Simulation summary

With r²SCAN+rVV10 with HSE06 band edges, we obtain for interstitial Zn in 2H-MoTe2 (P63/mmc) (remark: a lower state may be missing) a (+2/+1) defect level above the top of the valence band of 0.49 eV, a (+2/+1) defect level below the bottom of the conduction band of 0.70 eV, a (+1/0) defect level above the top of the valence band of 0.90 eV and a (+1/0) defect level below the bottom of the conduction band of 0.29 eV. With HISS, we obtain for Se substituting for O (SeO) in monoclinic HfO2 (on the O site with 4 Hf neighbours at a mean 2.20 Å, net spin 0 μB at charge +6 and 1 μB at charge +5, in a metastable form at charge +6) (remark: it has rearranged away from the named sites; one charge is never the lowest (negative U); an unsure charge correction; this method missed its lab check) a (+6/+5) defect level above the top of the valence band of 1.10 eV and a (+6/+5) defect level below the bottom of the conduction band of 5.48 eV. Calculations on C substituting for Zr (CZr) in ordered Hf0.5Zr0.5O2 (No. 4) (an ordered alloy) with HSE06 (remark: the host's gap may be too narrow) yield a (0/-2) defect level above the top of the valence band of 4.27 eV and a (0/-2) defect level below the bottom of the conduction band of 1.48 eV. With r²SCAN+rVV10 + SOC, we obtain for an adatom of Pt on free-standing monolayer 2H-MoSe2 (remark: such values missed their lab check) a (+1/0) defect level above the top of the valence band of -0.29 eV, a (+1/0) defect level below the bottom of the conduction band of 1.75 eV, a defect level ε(+1/0) with respect to the vacuum level of -5.77 eV, a (0/-1) defect level above the top of the valence band of 1.70 eV, a (0/-1) defect level below the bottom of the conduction band of -0.23 eV and a defect level ε(0/-1) with respect to the vacuum level of -3.78 eV. With r²SCAN+rVV10 + SOC, we obtain for Ag_Sn in free-standing monolayer 1T-SnS2 (remark: such values missed their lab check) a (0/-1) defect level above the top of the valence band of 1.26 eV, a (0/-1) defect level below the bottom of the conduction band of 0.69 eV, a defect level ε(0/-1) with respect to the vacuum level of -5.85 eV, a (-1/-2) defect level above the top of the valence band of 2.42 eV, a (-1/-2) defect level below the bottom of the conduction band of -0.47 eV and a defect level ε(-1/-2) with respect to the vacuum level of -4.69 eV. Calculations on C substituting for O (CO) in m-ZrO2 (in its lowest form at each charge) with HSE06 (remark: its two charges lie on unlike sites or axes; not checked against measurements) yield a (+3/-2) defect level above the top of the valence band of 2.99 eV, a ∂(ε(+3/-2) − E_VBM)/∂P of 8 meV/GPa and a pressure coefficient of EC − ε(+3/-2) of -12 meV/GPa. With HSE06, we obtain for an interstitial K atom (K_i) in C (No. 227) (remark: the carriers may be the host's own; a lower state may be missing; not converged with the cell's size; the host's gap may be too narrow; this method missed its lab check) a (+1/0) defect level above the top of the valence band of 2.70 eV and a (+1/0) defect level below the bottom of the conduction band of 2.60 eV. With r²SCAN with HSE06 band edges, we obtain for an interstitial As atom (As_i) in trigonal YOF (remark: a lower state may be missing; the host's gap may be too narrow) a (+1/-1) defect level above the top of the valence band of 3.72 eV and a (+1/-1) defect level below the bottom of the conduction band of 2.92 eV. Calculations on Sn_Se in free-standing monolayer 1T-PtSe2 with dielectric-dependent range-separated hybrid r²SCAN (remark: such values missed their lab check) yield a (+1/0) defect level above the top of the valence band of 0.62 eV, a (+1/0) defect level below the bottom of the conduction band of 1.85 eV, a defect level ε(+1/0) with respect to the vacuum level of -5.82 eV, a (0/-1) defect level above the top of the valence band of 1.43 eV, a (0/-1) defect level below the bottom of the conduction band of 1.04 eV and a defect level ε(0/-1) with respect to the vacuum level of -5.01 eV. Calculations on Zr substituting for C (ZrC) in 4H-SiC (No. 186) (on the 2a site with 4 Si neighbours at a mean 1.89 Å) with r²SCAN with HSE06 band edges (remark: less sure for a partly filled d or f shell; an unsure finite-size correction; the host's gap may be too narrow) yield a (+3/+2) defect level above the top of the valence band of 0.98 eV and a (+3/+2) defect level below the bottom of the conduction band of 2.16 eV. Calculations on an O vacancy (VO) in cubic Y2O3 (No. 206) (in its lowest form at each charge) with HSE06 (remark: not checked against measurements) yield a (+1/0) defect level above the top of the valence band of 4.19 eV, a ∂(ε(+1/0) − E_VBM)/∂P of 3 meV/GPa and a pressure coefficient of EC − ε(+1/0) of 26 meV/GPa. Calculations on an adatom of O on free-standing monolayer SnO with r²SCAN+rVV10 + SOC (remark: one charge is never the lowest in HSE06 (negative U); such values missed their lab check) yield a (0/-1) defect level above the top of the valence band of 2.39 eV, a (0/-1) defect level below the bottom of the conduction band of 1.02 eV, a defect level ε(0/-1) with respect to the vacuum level of -3.47 eV, a (-1/-2) defect level above the top of the valence band of 2.17 eV, a (-1/-2) defect level below the bottom of the conduction band of 1.24 eV and a defect level ε(-1/-2) with respect to the vacuum level of -3.70 eV. Calculations on a substitutional Ag atom (AgSi) in diamond cubic Si (in its lowest form at each charge) with r2SCAN (remark: the spin is unsure; one charge would lose its carrier to a band) yield a (-1/-2) defect level above the top of the valence band of 0.93 eV, a ∂(ε(-1/-2) − E_VBM)/∂P of 4 meV/GPa and a pressure coefficient of EC − ε(-1/-2) of -21 meV/GPa. Calculations on Pb substitutional at the S site of freestanding single-layer 2H-WS2 with HSE06 (remark: such values missed their lab check) yield a (0/-1) defect level above the top of the valence band of 1.73 eV, a (0/-1) defect level below the bottom of the conduction band of 0.63 eV, a defect level ε(0/-1) with respect to the vacuum level of -4.38 eV, a (-1/-2) defect level above the top of the valence band of 2.77 eV, a (-1/-2) defect level below the bottom of the conduction band of -0.41 eV and a defect level ε(-1/-2) with respect to the vacuum level of -3.34 eV. With rev-vdW-DF2, we obtain for a vacancy of B beside an adatom of H in free-standing monolayer h-BN (remark: such values missed their lab check) a (0/-1) defect level above the top of the valence band of 1.42 eV and a defect level ε(0/-1) with respect to the vacuum level of -4.55 eV. With HSE06 + a hydrogenic model with r²SCAN's band mass, we obtain for interstitial Al in FeSi-type RuSi (P213) (remark: an unsure finite-size correction; a lower state may be missing; spin-orbit coupling matters here, and is left out; a less sure level; a level near a band edge may be too shallow; this method missed its lab check) a (+1/0) defect level above the top of the valence band of 0.74 eV and a (+1/0) defect level below the bottom of the conduction band of 0.01 eV.